BEEF-vdW (Quantum ESPRESSO) predicts that O2 on a monolayer of Rh on Pt(111), bare has a dissociation barrier of O2 of 0.00 eV, a ΔE for dissociative adsorption of O2 of -4.38 eV and a WF before O2 adsorption of 5.37 eV. PET-MAD (a learned potential) gives oxygen on a monolayer of Ag on Al(111) at +7.5% strain an adsorption energy E_ads of O at 1/4 monolayer of -1.55 eV, an adsorption energy E_ads of the O added between 1/4 and 1/2 ML of -0.61 eV, an E_ads(O) from 1/2 to 1 ML of 0.782 eV and a perpendicular O vibrational frequency at 1/4 ML of 352 cm⁻¹. PET-MAD (a learned potential) gives a Σ5(210) grain boundary in Ir with P in hole 1 and P in hole 2 an E_seg per defect of -1.24 eV and an excess volume per unit area of 1.78 Å. PET-MAD (a learned potential) predicts that the silicon migration pathway O–Si(IV)–O at the interface between (001) silicon and SiO2 (model A, around site 16, 140° and 162° Si–O–Si angles) has a formation energy with respect to the atom in crystalline silicon of 2.81 eV and a total-energy change for the migration step of 1.34 eV. PET-MAD (a learned potential) gives Tl hopping along Si⁰-Si³⁺-O at a rough Si(001)/SiO2 interface (entry 19: Si-Si 2.35 Å, Si-O-Si 140°) a formation energy with respect to the atom in crystalline silicon of 2.79 eV and a migration barrier Em of 1.72 eV. r²SCAN predicts that a Σ13(134) grain boundary in Ir with H in hole 2 and H in hole 3 and S for its roomy atom and Si for its tight atom has an E_seg per defect of -0.929 eV, an EGB of 0.271 J/m2, an excess volume per unit area of 1.20 Å and a specific grain boundary resistance of 1.061 fΩ m². LDA (CP2K, on a learned potential's structure) gives the Ru(10-15) GB with S_i at site 2, S_Ru at the large-volume site and C_Ru at the small-volume site a specific grain boundary resistance of 1.004 fΩ m². PET-MAD (a learned potential) predicts that O2 on Ru(0001) under -3% strain, precovered with 3/8 ML O away from the pair has a dissociation barrier of O2 of 0.00 eV and a ΔE for dissociative adsorption of O2 of -5.81 eV.